- WO3 in non-crystalline form, one N2 molecule: PBE0-D3(BJ) on r2SCAN+rVV10 geometries (remark: not checked against measurements; a learned potential made the glass; its cells are open ones, with large voids; in some cells counted from a lower form of the glass) median over 3 cells of the minimum solution energy (relative to the free gas, negative if bound) -0.31 eV
- amorphous GeSe2, one He atom: PBE0-D3(BJ) on r2SCAN+rVV10 geometries (remark: not checked against measurements; a learned potential made the glass) median over 5 cells of the minimum solution energy (relative to the free gas, negative if bound) -0.03 eV
- amorphous ZrO2, one triplet O2 molecule: r2SCAN+rVV10 (remark: not checked against measurements; a learned potential made the glass; the search can miss sites where the gas takes an electron or reacts; in some cells the gas is partly an ion, which semilocal DFT favours, or some of the gas's spin passes to the glass) median over 5 cells of the minimum solution energy (relative to the free gas, negative if bound) 0.77 eV, E_sol + ΔZPE (lowest-energy site, free-gas reference, negative if bound, median of 5 cells) 0.82 eV
- normal-density amorphous SiO2 generated by bond switching, one Xe atom: PBE0-D3(BJ) on r2SCAN+rVV10 geometries (remark: not checked against measurements; the glass is a bond-switching model) median over 5 cells of the minimum solution energy (relative to the free gas, negative if bound) -0.30 eV